Computed values

tetragonal Li$_2$NaBN$_2$ [I4/mmm, no. 139] | hybrid DFT (HSE06) | calculated least direct gap 3.80 eV
cubic perovskite VSrO$_3$ | DFT (r2SCAN) | density 5.47 g/cm³ | cohesive energy 6.04 eV/atom | states at Fermi level 0.273 per eV per atom
trigonal Bi$_2$CaSrLi$_2$ [P$\bar{3}$m1, no. 164] | DFT (r2SCAN) | shear modulus 27 GPa | Young's modulus 63.8 GPa
Rb2AgVSe4 [Fddd] | DFT-PBE | formation energy -0.88 eV/atom
Ti3Cu2Si3 [Cmcm] | DFT-PBE | formation energy -0.59 eV/atom
orthorhombic manganese(III) oxide hydroxide (MnO(OH)) [Cmc2$_1$, no. 36] | r²SCAN+U | magnetic moment 0.00 μB/atom
orthorhombic HgCuSeCl [Pbam, no. 55] | r²SCAN+rVV10 | density 6.78 g/cm³ | energy above competing phases 16 meV/atom | cohesive energy 2.69 eV/atom [measured: HgCuSeCl (orthorhombic): density = 6.71 g/cm³]
tetragonal PbBaI$_2$F$_2$ [P4/nmm, no. 129] | HSE06+D3 | calculated least direct gap 3.01 eV | density 6.76 g/cm³ | energy above competing phases 50 meV/atom
tetragonal ReCr$_5$Si$_2$ [P$\bar{4}$m2, no. 115] | DFT (r2SCAN) | largest atomic moment 1.54 μB | magnetisation 0.00 T | size of the spin polarisation at Fermi level 0.0 % | lead of parallel spins over the best other order -41 meV per magnetic atom
tetragonal PrRbTe$_4$ [P4/nbm, no. 125] | DFT (r2SCAN) | formation energy -1.15 eV/atom
monoclinic NiNa$_2$F$_5$ [C2/c, no. 15] | r²SCAN+U | magnetic moment 0.00 μB/atom
cubic Al$_2$Cu$_3$CoTi$_2$ [Pn$\bar{3}$m, no. 224] | DFT-PBE | energy above competing phases 24 meV/atom
CsV3GeSb4 [P6/mmm] | DFT (r2SCAN) | magnetic moment 0.00 μB/atom
orthorhombic FeRbBrCl$_2$ [Ibam, no. 72] | DFT (r2SCAN) | formation energy -1.47 eV/atom
hexagonal Rh$_3$Nb$_5$N [P6$_3$/mcm, no. 193] | DFT (r2SCAN) | magnetic moment 0.00 μB/atom
orthorhombic Ni$_2$Fe$_2$KAs$_4$ [Pmma, no. 51] | DFT (r2SCAN) | magnetic moment 0.00 μB/atom